DFT results

PdGe2O6 (Pnnm) by DFT-r2SCAN → largest eigenvalue of κ_lat (r2SCAN, phonon BTE, T = 300 K) 31.95 W/mK
RaMnO3 (P63/mmc), temperature: 300 by DFT-r2SCAN (remark: without scattering by spins) → largest eigenvalue of κ_lat (r2SCAN, phonon BTE, T = 300 K) 46.61 W/mK, isotropic average of the lattice thermal conductivity tensor at 300 K without isotopic disorder (phonon Boltzmann equation, r2SCAN meta-GGA) 17.85 W/mK, lattice thermal conductivity along the a axis at 300 K from the Boltzmann transport equation with r2SCAN 3.39 W/mK, lattice thermal conductivity along the b axis at 300 K (BTE, r2SCAN) 3.39 W/mK, lattice thermal conductivity κL in the c direction at 300 K from the phonon BTE with the r2SCAN functional 46.61 W/mK